Computed values

At the rev-vdW-DF2//r2SCAN+rVV10 level, the etch step (*Si)GeCl3 + *Si-Cl → *Si-*Si + GeCl4(g), where the two that stay were already bonded before the step (GeCl4 leaving, with a neighbour's Cl; once the site has reacted with 2 Cl2; Ge in place of the reacting Si atom) on Si(100)(2×1)-Cl, one Cl atop each dimer atom (A = 1.18 nm² per surface cell) (remark: r2SCAN+rVV10 missed its lab check on desorption; includes the strain of a crowded layer) shows a ΔE to the separated products of -0.03 eV.
According to RPBE//rev-vdW-DF2, surface decomposition of AlBrCl2* to AlCl2* + Br* on the Al termination of Al3Ti(110) (remark: this method puts whole depositions too far uphill) has an energy change of the surface reaction, each species adsorbed on its own of 0.05 eV.
According to RPBE//rev-vdW-DF2, Rh(211): SiH3OC(CH3)(CHC(CH3)(O))* -> SiH2OC(CH3)(CHC(CH3)(O))* + H* (remark: not checked against measurements; a lower, chelated state may have been missed) has an energy change of the surface reaction, each species adsorbed on its own of -1.50 eV.
According to rev-vdW-DF2, the reaction Ti(CH3)2Cp2* → Ti(CH2)(CH3)Cp2* + H* on Si-terminated C54-TiSi2(111) (remark: this method puts whole depositions too far uphill) has an energy change of the surface reaction, each species adsorbed on its own of -0.54 eV.
According to rev-vdW-DF2, the reaction CH2OH* → CH2* + OH* on Mo(321) (remark: not checked against measurements) has an energy change of the surface reaction, each species adsorbed on its own of -1.78 eV.
At the optB88-vdW//r2SCAN+rVV10 level, the reaction Zr(NMe2)4 → Zr(NMe2)3* + NMe2* (Zr(NMe2)4 = tetrakis(dimethylamido)zirconium) on amorphous Al2O3 with 7.2 OH per nm² (1.11 nm² cell) (remark: not checked against measurements; one patch of a glass that a learned potential made; other bonds change too; the slab has a lower form) shows a reaction energy before product desorption, relative to the separated reactants, with the surface annealed of -1.57 eV.
At the optB88-vdW//rev-vdW-DF2 level, the reaction SiF* → F* + Si* on Si-terminated TaSi2(10-12) (remark: not checked against measurements) shows an energy change of the surface reaction, each species adsorbed on its own of 0.12 eV.
According to rev-vdW-DF2, the H-transfer step from adsorbed CNC(CH3)NC to the Ru(0001) surface, CNC(CH3)NC* → CNC(CH2)NC* + H* (remark: not checked against measurements) has an energy change of the surface reaction, each species adsorbed on its own of 0.04 eV.